Simulation summary

bare Al(111), ordered monolayer of the sulfonic acid C10H5F17O3S (R-SO3H → RSO3* + ½ H2, R = 1H,1H,2H,2H-perfluorodecyl), 3.63 molecules per nm², 1 per cell
functional: r²SCAN+rVV10 on rev-vdW-DF2 geometries
remark: this kind of calculation missed its lab check; such changes were mostly too negative; a thicker slab binds a little more weakly
work function change upon coating: 0.69 eV